DFT results

Hf3CuGa3 (space group C2/m) by DFT-r2SCAN → total DOS at the Fermi energy calculated with SOC 0.62 per eV per atom
orthorhombic Ir1 Se2 Y3 (space group No. 70) by DFT-r2SCAN → total DOS at the Fermi energy calculated with SOC 0.55 per eV per atom
LaNi2SnGe (space group P4/nmm) by DFT-r2SCAN → total DOS at the Fermi energy calculated with SOC 0.62 per eV per atom
cubic Co1 Mg1 Pt1 Sc1 (space group No. 216) by DFT-r2SCAN → total DOS at the Fermi energy calculated with SOC 0.38 per eV per atom, E_coh (SOC) 4.51 eV/atom
W5RhIr6 (space group Immm) by DFT-r2SCAN → total DOS at the Fermi energy calculated with SOC 0.51 per eV per atom, E_coh (SOC) 7.07 eV/atom
orthorhombic Ge1 Ni2 Pt1 (space group No. 63) by DFT-r2SCAN → total DOS at the Fermi energy calculated with SOC 0.61 per eV per atom
tetragonal Pd4 Sn3 Sr2 Zn1 (space group No. 115) by DFT-r2SCAN → total DOS at the Fermi energy calculated with SOC 0.48 per eV per atom
Heusler Pd2HfAl by DFT-r2SCAN → total DOS at the Fermi energy calculated with SOC 0.54 per eV per atom
tetragonal Al2 Ga1 Hf1 (space group No. 139) by DFT-r2SCAN → total DOS at the Fermi energy calculated with SOC 0.27 per eV per atom
orthorhombic B4 Ir5 Pu2 (space group No. 69) by DFT-r2SCAN → total DOS at the Fermi energy calculated with SOC 0.40 per eV per atom
CrNiIr2 (space group P4/mmm) by DFT-r2SCAN → total DOS at the Fermi energy calculated with SOC 1.21 per eV per atom, E_coh (SOC) 5.34 eV/atom
orthorhombic Ta1 Ti3 (space group No. 63) by DFT-r2SCAN → total DOS at the Fermi energy calculated with SOC 1.10 per eV per atom, E_coh (SOC) 5.28 eV/atom
Sr6Pd2Pt (space group Pnnm) by DFT-r2SCAN → total DOS at the Fermi energy calculated with SOC 0.40 per eV per atom
monoclinic Au2 Si1 (space group No. 12) by DFT-r2SCAN → total DOS at the Fermi energy calculated with SOC 0.32 per eV per atom
hexagonal Pb3 S1 Zr5 (space group No. 193) by DFT-r2SCAN → total DOS at the Fermi energy calculated with SOC 0.43 per eV per atom
Y2Pd3CuSn4 (space group P-4m2) by DFT-r2SCAN → total DOS at the Fermi energy calculated with SOC 0.42 per eV per atom